Simulation summary

The (10-13) surface of Hf4GaN2 (P63/mmc) was studied in r2SCAN, where its surface energy per unit area equals 2.0 J m⁻².
Within r2SCAN, rhombohedral SrAl2As2O7 (R-3, No. 148) is found to have a V/N of 15 Å³ per atom.